Computed values

According to RS-DDH, PbSnS2 in Amm2, no. 38 ((001) plane strained biaxially by -0.5%) has a computed band gap of 0.8 eV. As measured, unstrained PbSnS2 (Pnma) has an optical gap of 1.05 eV.
At the optB88-vdW level, Zr5Se8Te2 in P3m1 (-2% biaxial strain in the (0001) plane) shows a computed band gap of 0.0 eV.
At the HSE12s level, Mn2Rh3Ge in P63/mmc, no. 194 (same cell size and shape as Mn2Co3Ge) shows a computed band gap of 0.0 eV.
At the PBEsol level, NbV2Ge in Ama2, no. 40 shows a computed band gap of 0.0 eV.
According to HSE06, GaB2 in P6/mmm, no. 191 has a computed band gap of 0.0 eV.
At the r2SCAN+D3(BJ) level, In2Te3 in Cmc21, no. 36 ((001) plane strained biaxially by -0.5%) shows a computed band gap of 0.5 eV. Experimentally, unstrained In2Te3 (sphalerite, high-temperature, F-43m) has a band gap of 1.0 eV (298 K, approximate).
At the QSGW level, Y2Se3 in P-3m1, no. 164 (under +1.5% shear between [1-100] and [0001]) shows a computed band gap of 2.2 eV.
According to GW (G0W0@PBE), BaMg2Hg3O6 in C2/m, no. 12 has a computed band gap of 3.3 eV.
According to PBEsol, BiAsS4 in I-4, no. 82 has a computed band gap of 0.5 eV.
According to HSE06, InAl4N2As3 in R3m, no. 160 has a computed band gap of 0.0 eV.
At the HSE06 level, Y2Si2O7 in Fd-3m shows a computed band gap of 6.7 eV.
At the mBEEF level, W2P3 in C2/m, no. 12 shows a computed band gap of 0.0 eV.
According to DD-RSH-CAM, C3H5N5 in P21/c, no. 14 (external pressure of 1 GPa) has a computed band gap of 7.0 eV.
According to HSE06, GaAl4N2P3 in I-4m2, no. 119 (-0.5% strain applied along the [001] axis) has a computed band gap of 0.6 eV.
At the HSE06 level, SnC2N2Se2 in P-1, no. 2 shows a computed band gap of 2.9 eV.
According to BEEF-vdW, Pt4RhCu5 in C2/m, no. 12 has a computed band gap of 0.0 eV.